Computed values

| Formula | Space group | Theory | Remark | Theoretical electronic band gap [eV] | experiment |
|---|---|---|---|---|---|
| tetragonal Ba4SmSbS4 | #87 | HSE06 | 4f levels left out | 1.40 | - |
| trigonal CoNiAlSi2 | #156 | HSE06 | - | 0.00 | - |
| tetragonal BaSrTi2O6 | #123 | HSE06 | - | 3.27 | Ba0.5Sr0.5TiO3 (alloy, Pm-3m): optical gap 3.96 eV (film) |
| monoclinic InSe | #12 | HSE06 | - | 1.78 | InSe (layered): band gap 1.29 eV (indirect) |
| trigonal LiY8Cu3P4O8 | #164 | r2SCAN | - | 0.66 | - |
| Mg5SeS4 | R3m | HSE06+D3 | - | 3.49 | - |
| Cs2AgBr3 | Pnma | HSE06 | - | 4.10 | - |
| cubic Cr3Al2C | #213 | HSE06 | - | 0.00 | - |
| orthorhombic Ba2CdHfO5 | #46 | r2SCAN | - | 2.37 | - |
| orthorhombic Hf2Nb5Ga3Al20 | #65 | r2SCAN | - | 0.00 | - |
| rhombohedral Li2ZnMo2O8 | #146 | r2SCAN+U | - | 4.53 | - |
| trigonal In2Ga2V2O11 | #150 | r2SCAN+rVV10 | - | 3.25 | - |
| SrTcO3 | Pnma | HSE06 | - | 2.68 | - |
| rhombohedral KHfAsSe | #160 | HSE06 | - | 1.10 | - |
| Gd4Si3O12 | I-43d | HSE06 | - | 6.07 | - |
| tetragonal Pb3O4 | - | DD-r2SCANH with spin-orbit coupling | - | 2.59 | band gap 2.1 eV (n-type) |